Q: What does LDA give for TiPt2S2Se4 (P3m1) (at 0.5 GPa)?
A: The atomic volume is 18.8 A^3/atom.

Task: estimate the SevenNet-l3i5 (machine-learned potential) result for cubic perovskite KYbF3 (remark: without LO-TO splitting).
Answer: highest Γ-point phonon frequency 391 1/cm

Task: estimate the PBEsol result for Ag5Ni4 (I4/mmm).
Answer: magnetization M 0.20 μ_B/atom

Q: What does PBEsol give for BaSn2O3 (C2/c)?
A: The atomic volume is 20.3 A^3/atom.

Q: What does MACE-MPA-0 (machine-learned potential) give for RuPd5 (C2/m) (+1.6% uniaxial strain along [100])?
A: The energy difference ΔE with respect to the unstrained lattice is 2.014 meV per atom and the σ_uniaxial (tensile > 0) is 2.654 GPa.

Q: What does LDA give for ordered Hf0.5Zr0.5C (P4/mmm)?
A: The density of states N(E) averaged over approximately E_F ± 0.2 eV is 0.143 states/eV per atom.

Task: estimate the PBEsol+DMFT result for V4ZrS10 (P-3m1).
Answer: largest screened d-shell local moment in the paramagnetic phase 0.530 μB, largest instantaneous d-shell magnetic moment 1.858 μB and quasiparticle mass renormalisation 1.477

Q: What does HSE06 give for CoSnTe (P21/c)?
A: The calculated energy gap is 0.28 eV.

Q: What does r²SCAN give for Pd4Ag (R-3m)?
A: The unit-cell parameter a is 2.782 Å, the lattice constant c is 34.43 Å, the theoretical density is 11.52 g/cc, the mean distance to the closest neighbouring atom is 2.777 Å, the smallest first-neighbour distance of palladium is 2.776 Å and the longest center-to-vertex distance in the Pd coordination polyhedron is 2.839 Å.

Q: What does r²SCAN+rVV10 give for Nb4PbC2 (R-3m)?
A: The calculated energy gap is 0.00 eV.

Q: What does PET-OMat-S (machine-learned potential) give for LaScAl2O6 (P-3m1) (+1% uniaxial strain along [11-20])?
A: The energy difference ΔE with respect to the unstrained lattice is 0.438 meV per atom and the σ_uniaxial (tensile > 0) is 1.162 GPa.

Task: estimate the HSE06 result for Cu2InAlSe4 (C2).
Answer: strong-absorption onset (α = 10 μm⁻¹) 2.613 eV, reflectance at 589 nm 24.65 %, n at 589 nm 2.936, imaginary refractive index (589 nm) 0.305, n at 193 nm 2.273 and imaginary refractive index (193 nm) 1.408

Q: What does LDA give for YRu2BP (Cmcm)?
A: The density of states N(E) averaged over approximately E_F ± 0.2 eV is 0.471 states/eV per atom.

Task: estimate the HSE03 result for Ni2CuTe6 (C2/m).
Answer: density of states N(E) averaged over approximately E_F ± 0.2 eV 0.481 states/eV per atom

Task: estimate the r²SCAN result for RuCu3Ti5 (I-4m2).
Answer: heat of formation 0.35 eV per atom

Task: estimate the PBEsol result for Zr2IrCo (R-3m).
Answer: second-order elastic constant C33 257.3 GPa, second-order elastic constant C44 43.69 GPa, max. Γ phonon freq. (computed cell) 214.4 1/cm, highest spin magnetic moment among all atomic sites 1.124 μB, polycrystalline Poisson's ratio ν (Hill average) 0.379 and polycrystalline longitudinal sound velocity 4.768 km/s

Task: estimate the r²SCAN result for PdNiIn2Bi (P3m1) (+1.5% biaxial strain in the (10-10) plane) (remark: doubtful).
Answer: energy difference ΔE with respect to the unstrained lattice 1.907 meV per atom

Task: estimate the PBEsol result for Fe2PtCoNi4 (P4/mmm).
Answer: compression modulus 225 GPa

Task: estimate the r²SCAN result for Ni3Sn4 (C2/m).
Answer: heat of formation -0.18 eV per atom
As measured, Ni3Sn4 (C2/m) has a formation enthalpy of -168 kJ/mol (298 K).

Task: estimate the r²SCAN result for YGa (Cmcm) (+1% uniaxial strain along [100]).
Answer: longest center-to-vertex distance in the Ga coordination polyhedron 2.599 Å and ⟨ε_⊥⟩ -0.272 %

Q: What does LDA give for AuNCO (Cmcm) (at 8 GPa) (remark: doubtful)?
A: The m_h* (harmonic average over directions) is 0.550 m_0.

Q: What does PBEsol give for MnNiGe4 (P4/mmm)?
A: The density of states N(E) averaged over approximately E_F ± 0.2 eV is 0.566 states/eV per atom, the spin polarization ratio near the Fermi energy is -27.79 % and the highest spin magnetic moment among all atomic sites is 0.442 μB.

Task: estimate the HSE06+D3(BJ) result for Ti3SSe3Te2 (P3m1).
Answer: density of states N(E) averaged over approximately E_F ± 0.2 eV 0.206 states/eV per atom

Task: estimate the PBEsol+DMFT result for NiGe2 (C2/m) (+1.5% uniaxial strain along [100]).
Answer: largest screened d-shell local moment in the paramagnetic phase 0.045 μB, largest instantaneous d-shell magnetic moment 0.997 μB and quasiparticle mass renormalisation 1.113